DFT results

1. α-cristobalite SiO2(101) surface with 4.9 single silanol groups per nm², C atom (in a molecule with no bond to the surface; bonded to H, N and C; one of 2 alike) of intact adsorbed pyridine, θ = 0.61 nm⁻²: HSE06 ΔSCF on r2SCAN+rVV10 geometries (remark: its lab check passed, but had no case like this) C 1s core-level binding energy (CLBE, from the surface's pre-adsorption vacuum level, aligned to one measured peak) 291.50 eV
2. the gas-phase dissociation WO2(NEtMe)2 → WO2(NEtMe) + NEtMe: r2SCAN-D4//ωB97X-D3(BJ) (remark: not checked against measurements) bond dissociation energy at 0 K 3.70 eV
3. a-In–Ga–Zn–O with cation ratio In:Ga:Zn = 1:3:6, O vacancy (charge +1; the missing O was bonded to 2 Ga and 1 Zn; nearest metals Ga at 1.7 Å, Ga at 1.8 Å, Zn at 2.6 Å, Zn at 3.2 Å and Ga at 3.3 Å): r²SCAN (remark: not checked against measurements; a learned potential made the glass; this form is never the stable one in HSE06) rms width of the whole ESR spectrum from In, Ga and H hyperfine coupling 42.0 mT, rms width of the whole ESR spectrum from In, Ga and H hyperfine coupling with the dominant nucleus omitted 26.9 mT, participation ratio P of the spin distribution (~150-atom cell, whole cell = 1) 0.059
4. (0001) surface of β-Si3N4 bearing 6.0 NH2 and 6.0 NH per square nanometer, band of the N-H stretch of hydrogen-bonded NH2 bonded to two Si (the lower in wavenumber of 2 such; one mode per cell) at the reacting site after the step N-H* + MoF6 → N-MoF5* + HF, in-plane cell area of 1.5 nm²: GGA-PBEsol (remark: not checked against measurements; the product may have lower forms) surface-normal component of the infrared intensity per cell 5.6 km/mol
5. aqueous cleavage of the Sn-O bond of Sn(CH3)(OH)2-OSn(OH)2CH3 (a cluster model of a tin-oxo resist) by oxalic acid, with 3 extra explicit water molecules and 1 M etchant, route where the new group first attaches to the metal: LC-ωPBE-D3(BJ)/SMD//B3LYP-D4 (remark: this method missed its lab check; no saddle was found, so a constrained structure stands in for it; includes the metal's uptake of water; the metal may hold too few waters; forms with a further bridge, which can be much lower, were left out) G_rel of the 1st TS (forming Sn–O bond, 25 °C, zero at separated reactants) -3.4 kJ/mol
6. HfO2 (polar orthorhombic Pca2₁) doped with Fe on 6.25% of the cation sublattice and charge-balanced by vacancies on 1.56% of O sites, fully relaxed Hf30Fe2O63 supercell, one special quasi-random structure: HSE (remark: not checked against measurements) a 5.242 Å, lattice parameter b 5.027 Å, lattice parameter c 5.067 Å
7. the gas-phase dissociative electron attachment e⁻ + Ga(dmae) → Ga + dmae⁻, dmae: 2-dimethylaminoethoxo: PBE0-D3(BJ)//ωB97X-D3(BJ) (remark: not checked against measurements) reaction threshold energy from thermochemistry at 0 K 2.64 eV
8. hexagonal lanthanum oxide (space group P-3m1), zirconium atom occupying a lanthanum lattice site (Zr_La), M_tot = 0 μ_B at q = +1, M_tot = 1 μ_B at q = 0, metastable state at q = +1: DD-r2SCAN charge-state transition level (0/+) referenced to the VBM 5.25 eV, charge-state transition level (0/+) under the CBM 0.78 eV
9. cyclo[C(CH2CH3)(Si)CHCHCHCH] adsorbed on Si-terminated CoSi2(111): optB88-vdW//rev-vdW-DF2 (remark: the same calculation in rev-vdW-DF2 missed its lab check) formation energy taking CH4(g), SiH4(g) and H2(g) as reference states 6.15 eV
10. c-boron arsenide, lanthanum atom occupying a boron lattice site (La_B): DD-RSH-CAM (remark: not converged with the cell's size) 300 K emission peak width (FWHM) for capture of a CBM electron by the +1 charge state 0.23 eV
11. h-BN-like Al0.67Sc0.33N with 8.33% Ga substitution on the cation sublattice, layers constrained to be planar, on a wurtzite-phase (0001) template at -1% epitaxial strain, single quasirandom Al28Sc16Ga4N48 supercell: GGA-PBEsol (remark: not checked against measurements) a 3.238 Å, lattice parameter c 4.551 Å
12. 4H-SiC (space group P63mc), Pt on Si's site, in its lowest form at each charge: HSE (remark: not checked against measurements) formation energy relative to the unstrained crystal at -1.5% hydrostatic volume strain, charge -1, Fermi energy at the valence band edge 170 meV, formation energy relative to the unstrained crystal at +1.5% hydrostatic volume strain, charge -1, Fermi energy at the valence band edge -165 meV, E_form(ε_biax = -2%) − E_form(ε_biax = 0), (001) plane, q = -1, EF = EV 299 meV, E_form(ε_biax = +2%) − E_form(ε_biax = 0), (001) plane, q = -1, EF = EV -476 meV, formation enthalpy change of the defect in charge state -1 with uniaxial loading along [100] to -1% strain, preferred orientation, Fermi energy at the valence-band edge 6 meV, formation enthalpy change of the defect in charge state -1 with uniaxial loading along [100] to +1% strain, preferred orientation, Fermi energy at the valence-band edge -115 meV
13. pristine RuAl(110), surface Ru atom (bonded to 6 Al and 4 Ru, and to Cl of the adsorbate; level with the adsorbate-free surface's top heavy atom; one of 2 alike) beside intact adsorbed MoO2Cl2, θ = 1.00 nm⁻²: r2SCAN on r2SCAN+rVV10 geometries (remark: partly dissociated, with a bond stretched by over 18%; at best metastable, as a reacted form is lower) initial-state Bader charge of Ru (no core hole) -1.60 e, Bader charge of Ru with the core hole (hole charge included) -1.44 e
14. atomic S adsorbed on fluorinated monoclinic HfO2(-111), with 18.3 F per nm², θ = 0.76 nm⁻²: r2SCAN+rVV10 (remark: the surface is metastable, as it has a lower form; a bond of the surface opens) surface deformation energy 2.66 eV, interaction term of the adsorption energy, with adsorbate and surface in their deformed geometries -3.76 eV, nonlocal vdW term of the adsorption energy 0.04 eV, change in zero-point energy upon adsorption 0.05 eV, highest harmonic vibrational frequency of the adsorbate 769 cm⁻¹
15. V_In–H complex near the a-Al2O3/a-In3GaZn2O8 interface, 2.3 Å from interface 1 on the amorphous In3GaZn2O8 side: HSE (remark: one site in one model; the passivant doesn't stay bonded at the defect; its depth differs with its charge) net magnetic moment (spin only) in charge state +3 1 Bohr magnetons, closest-neighbor bond length of the H atom, to O, charge state +3 0.964 Å, Q(H) from IAO analysis, charge state +3 0.36 e, Hirshfeld spin moment of the O atom carrying the most spin, charge state +3 0.41 Bohr magnetons
16. Ir(CH2CHCH2)(CH2CCH2)/Ir(111) adsorption system: optB88-vdW//rev-vdW-DF2 (remark: the same calculation in rev-vdW-DF2 missed its lab check) energy of formation from Ir(s), CH4(g) and H2(g) 4.84 eV
17. hydrogenated amorphous SiC with 42 atomic percent hydrogen (simulated as Si40C44H60), reaction Si-Si + H2O → Si-OH + H-Si of one molecule with one Si-Si bond, one representative reaction site, Si(a)–Si(b) = 2.4 Å, attacked Si(a) bonded to 1 H, 1 C, 2 Si, leaving Si(b) bonded to 3 C, 1 Si, ∠Si(a)–Si(b)–X = 89°, 111°, 119°: transition-state theory on r2SCAN+rVV10 (remark: not checked against measurements; the glass is a bond-switching model; may be several orders of magnitude too high; no tunnelling or back reaction) log10(k/s⁻¹) at 25 °C, with the molecule already next to the bond -41.8, log₁₀ of the pseudo-first-order rate constant per bond in s⁻¹, in equilibrium with gas at 1 bar and 25 °C -41.8
18. slab model of the monoclinic Hf0.5Zr0.5O2 (001) surface (P21/c, free-standing, 8 cation layers), 2 H2O adsorbed on each side of the slab per 27 Å² cell, alternating Hf and Zr cation planes: one-shot HSE06 on r2SCAN+rVV10 orbitals and geometries (remark: this method missed its lab check; sensitive to the arrangement of H; the k-mesh can miss a band edge) depth of the bulk valence band maximum below the higher of the two surface vacuum levels 7.21 eV, depth of the bulk valence band maximum below the lower of the two surface vacuum levels 6.91 eV
19. gaseous CF2Cl, name: chlorodifluoromethyl radical: binary-encounter-Bethe (BEB) theory on Hartree-Fock orbitals with an ωB97M-V threshold (remark: not checked against measurements) electron-impact total ionization cross section (TICS) at 10 eV 0.00489 Å², electron-impact total ionization cross section (TICS) at 12 eV 0.110 Å², electron-impact total ionization cross section (TICS) at 15 eV 0.397 Å², electron-impact total ionization cross section (TICS) at 20 eV 1.30 Å², electron-impact total ionization cross section (TICS) at 30 eV 3.18 Å², electron-impact total ionization cross section (TICS) at 50 eV 5.21 Å²
20. O vacancy near the interface of SiO2 on polar 4H-SiC surfaces, 3.4 Å deep in amorphous SiO2 measured from interface 1, SiO2 on the (0001) Si face of 4H-SiC, site bonded to 2 Si atoms: HSE (remark: one site in one model; a metastable level; this method missed its lab check) ε(+1/0) − E_VBM, a-SiO2 2.93 eV, Ec − E(+1/0), amorphous SiO2 4.54 eV
21. pristine TiN(100), bis(ethylbenzene)molybdenum adsorbed, A = 1.16 nm² per cell: RPBE//r2SCAN+rVV10 (remark: not checked against measurements; a structure isn't fully relaxed) E_ads of the molecule (negative = bound) 0.67 eV
22. Si(100)-(2×1), with one OH and one H on each dimer, and every OH on the same side of the row, F atom (in C5H2F6O2; bonded to C; one of 6 alike) of reacted hexafluoroacetylacetone (enol) (inserted into a surface Si-Si bond), coverage 0.85 per nm²: PBEsol ΔSCF on r2SCAN+rVV10 geometries (remark: not checked against measurements; other products may be lower) F 1s CLS w.r.t. the C-bound F site of gas-phase H(hfac) (heavy-neighbour distance 1.34 Å) -2.31 eV
23. Ru (space group P63/mmc), in hydrostatic tension: r²SCAN (remark: past the first instability in r2SCAN) lowest acoustic tensor eigenvalue ρv² at 10% average linear strain 65.4 GPa
24. NH2/NH3-terminated AlN(0001) (3:1, one adsorbate on each top Al atom), surface Al atom (bonded to 3 N, and to Cl of the adsorbate; 1.9 Å below the adsorbate-free surface's top heavy atom) beside reacted Si2Cl6 (split into Cl5H2NSi2 (with NH2 from the slab, with no bond to the surface) and Cl (on Al)), θ = 1.00 nm⁻²: r2SCAN+rVV10 (remark: the slab has an unscreened polarization field; other products may be lower) bond distance R(Al–N) 1.87 Å, Al–Cl bond length to the adsorbate 2.23 Å
25. Σ15 (5-12)[11-2] symmetric tilt grain boundary in diamond-cubic C: r²SCAN (remark: not checked against measurements; a lower structure may exist) separation energy per unit area with respect to the crystal's relaxed free surfaces 6.16 J m⁻²
26. Al-doped HfO2/SiO2/Si(001), Si atom (bonded to 4 O at 1.60 to 1.63 Å; 2.4 Å into the amorphous SiO2 from the SiO2/HfO2 interface nearest the channel's upper face) in a stack: HSE (remark: one small model of the interface) q_Si (IAO, ground state) 1.83 e
27. process WHCl2(g) + e⁻ → WCl2(g) + H⁺(g) + 2e⁻: CCSD(T)//ωB97X-D3(BJ) (remark: not checked against measurements; a ground state's spin is unsure) reaction threshold energy from thermochemistry at 0 K 16.55 eV
28. anatase TiO2 with 4 Al for Ti and 2 O vacancies in 16 formula units, lowest arrangement found, stress-free, space group P-1, the ideal anatase cell's axes a ≤ b: PBEsol on r2SCAN+rVV10 geometries (remark: not checked against measurements; a lower form of the anatase cell exists) average Born effective charge of O along the a axis -2.65 e, mean Born charge of oxygen in the b direction -2.48 e, mean oxygen Born dynamical charge along c -2.48 e
29. product complex (PC) for the ligand exchange PtF6(g) + AlH3(g) → PtHF5(g) + AlH2F(g), triplet spin state: PBE0-D3(BJ)//ωB97X-D3(BJ) (remark: not checked against measurements; strong spin-orbit coupling is left out) enthalpy relative to the separated reactants at 298 K -666.8 kJ/mol
30. gaseous Ru(CO)4(NH3), name: amminetetracarbonylruthenium: ωB97X-D3(BJ) shortest center-to-ligand Ru-C distance 1.876 Å, maximum centre-to-ligand Ru–C distance 1.944 Å, distance between Ru and N 2.213 Å, θ_min(C–Ru–C) 91 degrees, largest carbon–ruthenium–carbon bond angle 120 degrees, C-Ru-N bond angle (min.) 89 degrees
31. Ni3N (space group P6322), r2SCAN structure: HSE Sharvin conductance per unit area through the (0001) plane 0.687 ×10¹⁵ S/m², Sharvin conductance per unit area through the (10-10) plane 0.429 ×10¹⁵ S/m², Sharvin conductance per unit area through the (11-20) plane 0.427 ×10¹⁵ S/m², Sharvin conductance per unit area through the (10-11) plane 0.552 ×10¹⁵ S/m²
32. LaF3(0001), reaction LaBr* + 2 F* → La vacancy + LaF2Br(g) at a top La atom (originally bonded to 9 F), 1.33 nm² cell: HSE06-D3(BJ)//r2SCAN+rVV10 (remark: not checked against measurements) desorption energy of the etching product 6.14 eV